With DFT-HSE06, we obtain for the lithium silver niobium oxide Li₆₀AgNb₁₁O₆₀ (P2/m) a calculated band-gap energy of 2.0 eV. Calculations on the strontium erbium selenide SrEr₂Se₄ (Pnma) with DFT-HSE06 (remark: 4f levels left out) yield a calculated band-gap energy of 2.2 eV. With evGW0, we obtain for La₄O₄SeS₂ (Amm2) a calculated band-gap energy of 4.0 eV. Calculations on the calcium titanium tin oxide CaTi₄Sn₃O₁₂ (P2₁/m) with DFT-HSE06 yield a calculated band-gap energy of 2.6 eV.